{"compound": "a-InGaZnO (In:Ga:Zn = 1:1:2)", "system": "O atom (bonded to 1 In, 1 Ga and 2 Zn; to 1 In, 1 Ga and 1 Zn without the defect; 3.52 Å from the defect) at an O vacancy (charge +2; the missing O was bonded to 1 In and 3 Zn; nearest metals Zn at 2.0 Å, Zn at 2.0 Å, Zn at 2.3 Å, In at 2.4 Å and In at 3.3 Å)", "method": "HSE06 on r2SCAN geometries", "remark": "such values missed their lab check; a learned potential made the glass; includes a lasting rearrangement of the glass", "oxygen-17 quadrupolar coupling C_Q [MHz]": 3.64}
{"compound": "β-Si3N4", "space_group": "P63/m", "system": "Si on N's site next to a vacancy of N, charge -3, spin 1/2, on the N site with 3 Si at a mean 1.74 Å and the N site with 3 Si at a mean 1.74 Å, about C1 symmetry, nucleus: Si with 3 Si at 2.18 to 2.20 Å, part of the defect, 3.39 Å from the atom with the most spin", "method": "PBEsol on HSE06 geometries", "remark": "the isotropic part lacks core polarization", "isotropic hyperfine interaction with the ²⁹Si nucleus [MHz]": 11.5, "anisotropic ²⁹Si hyperfine constant b (A∥ = a + 2b) [MHz]": 1.66}
{"compound": "RP-structured Ba2TiO4", "system": "(001)-oriented single-domain I4/mmm film, misfit strain um = -2%, parent RP axes ordered a ≤ b, 0 K, fixed-strain boundary conditions", "method": "PBEsol", "remark": "the same calculation in r2SCAN+rVV10 missed its lab check", "isotropic average of the static dielectric tensor": 65.8, "static k value in the film thickness direction": 23.2, "static dielectric tensor component εaa": 87.0, "static dielectric tensor component εbb": 87.0, "c-axis static dielectric constant": 23.2}
{"compound": "aqueous cleavage of the Si-O bond of Si-OH at a corner of the cube Si8O12, whose other corners bear H (a cluster model of SiO2) by HF", "system": "plus 3 explicit H2O, etchant conc. 1 M, proceeding associatively", "method": "ωB97M-V/C-PCM//B3LYP-D4", "remark": "this method missed its lab check; in ωB97M-V/SMD it lies below a neighboring minimum, so is no barrier from that side", "ΔG‡(TS1) vs. separated reactants (Si–F formation + H transfer, 25 °C) [kJ/mol]": 40.7}
{"compound": "amorphous HfO2/amorphous Al2O3 heterostructure", "system": "Al atom (bonded to 4 O at 1.81 to 2.04 Å; 1.5 Å from the defect's centre; 1.0 Å into the amorphous Al2O3 from the interface) at an O vacancy (charge 0; 1.0 Å into the amorphous Al2O3 from the interface) in a stack", "method": "PBEsol ΔSCF on HSE06 geometries", "remark": "atoms' shifts narrowly missed their lab check; one small model of the interface; the frozen core made Al's shifts 12% off in test molecules", "Al 2p core-level shift (CLS) referenced to the same atom in the defect-free cell [eV]": -0.73, "Al 2p ΔBE, initial-state part (with defect minus without, same atom) [eV]": -0.22, "core-hole screening contribution to the Al 2p shift with respect to the same atom in the absence of the defect [eV]": -0.51}
{"compound": "vacuum-separated HfO2 (110) slab containing 8 cation planes and constructed from the non-centrosymmetric orthorhombic structure (space group Pca2_1)", "system": "polar axis: c, adsorbed H2O: 5 per face, cell area: 36 Å²", "method": "one-shot HSE06 on r2SCAN+rVV10 orbitals and geometries", "remark": "the same calculation in r2SCAN+rVV10 missed its lab check", "specific surface energy (mean of both faces, relative to the crystal and free H2O at 0 K) [J/m²]": -0.68, "binding energy per adsorbed H2O relative to the pristine film (negative for favorable binding) [eV]": -1.070}
{"compound": "amorphous ZrO2 on amorphous Al2O3", "system": "O atom (bonded to 1 Al at 1.84 Å and 2 Zr at 2.06 to 2.10 Å; 1.7 Å from the defect's centre; 1.3 Å into the amorphous ZrO2 from the interface) at an O vacancy (charge +2; 1.7 Å into the amorphous ZrO2 from the interface) in a stack", "method": "PBEsol ΔSCF on HSE06 geometries", "remark": "atoms' shifts narrowly missed their lab check; one small model of the interface; includes a wider rearrangement of the stack", "oxygen 1s binding energy minus its average over the interior of the amorphous ZrO2 lacking the defect [eV]": 0.81, "initial-state contribution to the O 1s core-level shift relative to the mean line position inside defect-free amorphous ZrO2 [eV]": 0.48, "final-state term in ΔEB(O 1s), taking the interior mean of the defect-free amorphous ZrO2 as zero [eV]": 0.33}
{"compound": "isolated system of one neutral argon atom and one neutral cadmium atom", "system": "lowest potential curve found, separated-atom asymptote set to zero", "method": "scalar-relativistic CCSD(T)", "remark": "not checked against measurements", "interatomic potential at 1.4 Å [eV]": 29.58, "interatomic potential at 1.5 Å [eV]": 20.65, "interatomic potential at 1.6 Å [eV]": 14.49, "interatomic potential at 1.8 Å [eV]": 7.312, "interatomic potential at 2 Å [eV]": 3.837, "interatomic potential at 2.2 Å [eV]": 2.089}
{"compound": "CHCHCCHC* → CHCCHC* + CH* on Ni(111)", "method": "r2SCAN+rVV10//rev-vdW-DF2", "remark": "the same calculation in rev-vdW-DF2 missed its lab check; the barrier may be too low, as DFT didn't follow the whole path", "ETS − EIS, with the adsorbed reactant as initial state [eV]": 1.35}
{"compound": "elementary step C2H6* → 2CH3* on the Rh(211) surface", "method": "harmonic transition-state theory on RPBE//rev-vdW-DF2", "300 °C reverse rate constant per site at unit coverages, log10(k/s⁻¹)": -2.3, "log10 of the reaction probability per gas-surface collision at 300 °C": -17.7}
{"compound": "gas-phase reaction RuCpEt(CO)2 + HF → RuEtF(CO)2 + CpH", "method": "transition-state theory on PBE0-D3(BJ)", "remark": "not checked against measurements; the saddle lies below the separated products; the barrier from the reactants' complex may be much higher", "log10 of the pseudo-first-order rate coefficient (s⁻¹) at 200 °C under 100 Pa of the co-reactant": -7.7, "log10 of the pseudo-first-order rate coefficient (s⁻¹) at 300 °C under 100 Pa of the co-reactant": -6.0, "log10 of the pseudo-first-order rate coefficient (s⁻¹) at 400 °C under 100 Pa of the co-reactant": -4.7}
{"compound": "amorphous HfO2/amorphous InGaZnO4 heterostructure", "system": "model's 45 O atoms bonded to three Hf in the amorphous HfO2 in a stack", "method": "PBEsol on HSE06 geometries", "remark": "atoms' shifts narrowly missed their lab check; one small model of the interface; the band offset between the layers probably has the wrong sign", "average initial-state O 1s core-level shift relative to the mean binding energy inside the amorphous InGaZnO4 [eV]": -0.78, "lowest value of the initial-state O 1s core-level shift (CLS) with the mean line inside the a-InGaZnO4 layer taken as zero [eV]": -1.34, "highest initial-state O 1s binding energy shift with respect to the average inside the a-InGaZnO4 [eV]": -0.25}
{"compound": "GaP", "system": "V_Ga–O_P complex, lowest formation energy configuration for each q", "method": "HSE06", "remark": "not checked against measurements", "relaxation volume in charge state 0 [Å3]": -20.7, "strain derivative of the formation energy in charge state 0 under tensile biaxial strain in the (001) plane [meV/%]": 129, "rate of change of the formation energy with uniaxial-stress tensile strain along [110], q = 0, lowest value over orientations [meV/%]": 9, "rate of change of the formation energy with uniaxial-stress tensile strain along [110], q = 0, highest value over orientations [meV/%]": 117}
{"compound": "CFClCF⁺ + F + 2e⁻ channel in electron ionization of gaseous C2F3Cl", "system": "parent molecule: chlorotrifluoroethylene", "method": "PBE0-D3(BJ)//ωB97X-D3(BJ)", "remark": "a ground state's spin is unsure", "thermochemical threshold at 0 K [eV]": 14.88}
{"compound": "SnF4(001)", "system": "reaction Sn* + F* + HI(g) → SnI* + HF(g) at a top Sn atom (originally bonded to 6 F), periodic surface cell, 1.65 nm² in area", "method": "HSE06-D3(BJ)//r2SCAN+rVV10", "remark": "not checked against measurements", "energy of reaction for ligand uptake [eV]": -0.85}
{"compound": "amorphous Ga2O3", "system": "O atom (bonded to 3 Ga at 1.89 to 1.94 Å) (the higher in coupling of 2 such), defect-free, quenched sample 3", "method": "r2SCAN", "remark": "such values missed their lab check; a learned potential made the glass", "oxygen-17 quadrupolar coupling C_Q [MHz]": 7.34, "electric field gradient asymmetry parameter": 0.36}
{"compound": "the transition state for diffusion of H into the Sc-terminated ScSi(010) surface", "system": "axes c < a < b, 1.7 H atoms/nm², between its most stable site up to 2.15 Å deep and that 2.15 to 4.3 Å deep", "method": "rev-vdW-DF2", "remark": "run without spin, though it may be magnetic", "z(H) − z(top atoms of clean surface) [Å]": -2.50, "closest hydrogen–silicon contact distance [Å]": 1.65, "closest hydrogen–scandium contact distance [Å]": 1.95, "Bader effective charge of H [e]": -0.77}
{"compound": "MoP", "space_group": "P-6m2", "system": "suspended (10-10)-oriented film, 1.68 nm in thickness,, P-terminated upper face, dissimilar lower face, 12 atomic layers, I ∥ [0001] at 300 K", "method": "PBEsol on rescaled r2SCAN geometries", "remark": "not checked against measurements", "ballistic conductance per width G/W at -0.2 eV relative to the Fermi level [G₀/nm]": 12.6, "ballistic conductance per width G/W at -0.1 eV relative to the Fermi level [G₀/nm]": 13.1, "ballistic conductance per width G/W at +0.1 eV relative to the Fermi level [G₀/nm]": 11.3, "ballistic conductance per width G/W at +0.2 eV relative to the Fermi level [G₀/nm]": 11.3}
{"compound": "pristine C54-TiSi2(001)", "system": "full inhibitor layer of (dimethylamino)trimethylsilane (bound by SiMe3(NMe2) → SiC3H9* + C2H6N*), 1.57 nm² slab cell, inhibitor loading 1.3 molecules/nm²", "method": "optB88-vdW//r2SCAN+rVV10", "remark": "r2SCAN+rVV10 missed its lab check on layers' densities and losses; its electronic state is in doubt; the slab has a lower form", "mean ΔEr per molecule [eV]": -1.33, "ΔE_rxn for re-adsorbing the most weakly bound molecule [eV]": -1.41}
{"compound": "a single Al adatom on bare cubic TaN(100), distorted", "method": "r2SCAN+rVV10", "remark": "this method missed its lab check on barriers; the slab's magnetism may be an artefact; a soft, vacancy-free slab, unlike the real crystal", "adatom migration barrier for hopping in the most favorable direction [eV]": 0.808, "Ea for hopping along the second-fastest diffusion direction [eV]": 0.818}
{"compound": "amorphous Al2O3 with 7.2 OH per nm²", "system": "reaction O-H* + MoOF4 → O-MoOF3* + HF at a full inhibitor layer of (dimethylamino)trimethylsilane (bound by SiMe3(NMe2) + H* → SiC3H9* + C2H7N; 2.7 per nm²), less one molecule per cell,, 1.11 nm² cell, gas at 10 Pa", "method": "transition-state theory on rev-vdW-DF2//r2SCAN+rVV10", "remark": "not checked against measurements; one patch of a glass that a learned potential made; the slab has a lower form; with estimated vibrations", "Arrhenius activation energy referenced to the adsorbed state at 400 °C [eV]": 0.66, "log10 of the rate constant from the adsorbed state in s⁻¹ at 400 °C": 8.3, "log10 of the reverse rate constant in s⁻¹ at 400 °C": 3.3, "Arrhenius-form activation energy for release of the gaseous product from the surface at 400 °C [eV]": 0.83, "common logarithm of k_des in s⁻¹ for the volatile product at 400 °C": 8.0, "lg of the reactive collision probability at the surface at 400 °C": -0.5}
{"compound": "bare Mo(110)", "system": "reaction BuSH → SBu* + H* (by S-H scission; BuSH = butanethiol), 1.12 nm² cell", "method": "rev-vdW-DF2//r2SCAN+rVV10", "remark": "not checked against measurements", "reaction energy before product desorption, relative to the separated reactants [eV]": -3.44}
{"compound": "TiAl3", "space_group": "I4/mmm", "system": "N_i, energetically preferred site, N with 4 Al and 2 Ti neighbors", "method": "r2SCAN", "minimum N-Al distance [Å]": 1.97, "minimum N-Ti distance [Å]": 1.99, "distance between the N atom and the closest Ti site of the perfect lattice [Å]": 1.91}
{"compound": "the reaction SiI3N(C(CH3)(NCH(CH3)2))(CH(CH3)2)* → SiI2N(C(CH3)(NCH(CH3)2))(CH(CH3)2)* + I* on Si-terminated CoSi2(111)", "method": "optB88-vdW//rev-vdW-DF2", "remark": "the same calculation in rev-vdW-DF2 missed its lab check", "energy of the activated complex relative to the reactant in the gas phase [eV]": -0.27}